Calculations on a V_Si defect in the near-interface region of SiO2-on-Si0.75Ge0.25(110) with Si0.75Ge0.25 pseudomorphically strained to Si (0.8 Å deep in Si0.75Ge0.25 from interface 1, site coordinated by 1 O and 3 Si) with TASK (remark: one site in one model; one charge is only metastable; includes a wider rearrangement of the stack; the same calculation in HSE06 missed its lab check) yield a transition level above valence band of Si0.75Ge0.25 (-1/-2) of 1.11 eV.

With HISS, we obtain for Se on Si's site near the interface of pseudomorphic Si0.75Ge0.25 on Si(001) (in Si0.75Ge0.25, 2.1 Å from interface 1, bonded to 4 Si atoms) (remark: one site in one model; the same calculation in HSE06 missed its lab check) a transition level above valence band of Si0.75Ge0.25 (+2/+1) of 0.52 eV and a transition level above valence band of Si0.75Ge0.25 (+1/0) of 0.91 eV.